{"compound": "[TiO(C2H2O3)(OH)2]²⁻(aq)", "system": "distorted trigonal bipyramidal, singlet, ligand bound by 1 alcohol O and 1 carboxyl O; ligand, in any protonation state: glycolate", "method": "ωB97M-V/SMD//B3LYP-D4 with no outer waters", "Wiberg bond order from Ti to the ligand's alcohol O": 0.62, "Wiberg bond order from Ti to the ligand's carboxyl O": 0.32, "Wiberg bond order from Ti to oxo": 1.67, "lowest Wiberg bond order from Ti to hydroxide": 0.65, "highest Wiberg bond order from Ti to hydroxide": 0.73}